DFT results

| compound | symmetry | method | result |
|---|---|---|---|
| triclinic YPSe4 | P-1 | r2SCAN+rVV10 shifted to the HSE06 gap | refractive index (589 nm, 16° from c) 2.63; refractive index at 589 nm for light polarized at 13° to b 2.76; refractive index n for 589 nm light polarised nearly normal to the b–c plane 2.88 |
| tetragonal Ba3Ce2O5F2 | I4/mmm | r2SCAN+U | DOS effective mass md* of the conduction band 1.1 m_0; effective density of states in the conduction band at room temperature 2.8e+19 cm⁻³; energy difference from the first conduction band to the next with the same spin 0.04 eV; DOS effective mass m*_DOS (holes) 35 m_0; effective density of states in the valence band at room temperature 5.1e+21 cm⁻³; separation of the two highest valence bands in the VBM spin channel 0.00 eV |
| monoclinic SrAg2TiF8 | P2/m | r2SCAN | average QTAIM atomic volume of Ag 20.4 Å3; average QTAIM atomic volume of Sr 17.5 Å3; average QTAIM atomic volume of Ti 6.5 Å3; average QTAIM atomic volume of F 14.0 Å3 |
| cubic Cd3MnSe4 | P-43m | r2SCAN+rVV10 shifted to the HSE06 gap | direct absorption coefficient at 589 nm 3.7 per μm; theoretical maximum power conversion efficiency of a 0.5 μm thick solar cell from direct absorption 24.3 % |
| Sc5TiAu6 | Immm | r2SCAN | magnitude of the Ti spin magnetic moment with spin-orbit coupling 1.44 μ_B; net spin magnetisation including spin-orbit coupling 2.26 μB per formula unit |
| rhombohedral Al8C3N4 | R-3m | r2SCAN | Drude plasma energy ħΩ_p 1.99 eV; root mean square (RMS) electron velocity on the Fermi surface 4.25 ×10⁵ m/s; product of resistivity and mean free path 59.1 ×10⁻¹⁶ Ω m²; plasma frequency along the direction where it is lowest 0.05 eV; highest plasma frequency ωp in any direction 2.43 eV; ρλ product along the best axis 39.4 ×10⁻¹⁶ Ω m² |
| BaZrI6 | C2/m | r2SCAN+rVV10 | principal component of the electric field gradient at the barium site -6.48 ×10²¹ V/m²; (Vxx − Vyy)/Vzz at the Ba site 0.10; magnitude of CQ(Ba) 37.0 MHz; position of the highest-frequency peak in the barium NQR spectrum 18.5 MHz; principal component of the electric field gradient at the zirconium site -0.84 ×10²¹ V/m²; (Vxx − Vyy)/Vzz at the Zr site 0.59 |
| tetragonal BaMgCuGe2 | I-4m2 | r2SCAN | imaginary part of the interband dielectric function at 0.5 eV 17; imaginary part of the interband dielectric function at 0.75 eV 16; imaginary part of the interband dielectric function at 1 eV 6.0; imaginary part of the interband dielectric function at 1.25 eV 12; imaginary part of the interband dielectric function at 1.5 eV 19; imaginary part of the interband dielectric function at 2 eV 13 |
| tetragonal Pd4Pt5Al4 | I4/m | r2SCAN | ε1 at 633 nm -7.1; imaginary relative permittivity (2nk) at 633 nm 21 |
| orthorhombic ScAuZn | Immm | r2SCAN | imaginary part of the interband dielectric function at 0.5 eV 62; imaginary part of the interband dielectric function at 0.75 eV 56; imaginary part of the interband dielectric function at 1 eV 34; imaginary part of the interband dielectric function at 1.25 eV 20; imaginary part of the interband dielectric function at 1.5 eV 17; imaginary part of the interband dielectric function at 2 eV 13 |
| Pd2AlSn4 | R-3m | r2SCAN | Pd 4d PDOS per atom integrated over occupied states 9.3; occupied Pd 4d band center relative to the Fermi level -3.90 eV; Al 3p PDOS per atom integrated over occupied states 2.1; occupied Al 3p band center relative to the Fermi level -4.22 eV; Sn 5s PDOS per atom integrated over occupied states 1.4; occupied Sn 5s band center relative to the Fermi level -7.26 eV |
| Tl2BeBr4 | P21/m | r2SCAN+rVV10 | stiffness matrix element C11 31.3 GPa; stiffness matrix element C12 7.1 GPa; stiffness matrix element C13 12.6 GPa; stiffness matrix element C22 38.8 GPa; stiffness matrix element C23 11.0 GPa; stiffness matrix element C33 35.9 GPa |